Computed values

Crystal; Case; Theory; Remark; Result
Si(111), with one H on each top Si atom; etch step (*Si)SiH3 → *SiH + SiH2(g) (SiH2 leaving), 1.15 nm² cell; rev-vdW-DF2//r2SCAN+rVV10; "r2SCAN+rVV10 missed its lab check on barriers; a structure isn't fully relaxed; no saddle was found"; activation energy 2.77 eV
methylated amorphous SiO2 (a model of SiOCH), with 2.8 Si-CH3 and 1.4 OH per nm²; reaction Mo(C6H6)2 → Mo(C6H6)* + C6H6, 1.45 nm² cell; ωB97M-V//r2SCAN+rVV10; "r2SCAN+rVV10 missed its lab check on barriers; a lower path may exist; from a constrained structure, not a true saddle; one patch of a glass that a learned potential made; the slab may have a lower form"; activation barrier relative to the adsorbed state 1.58 eV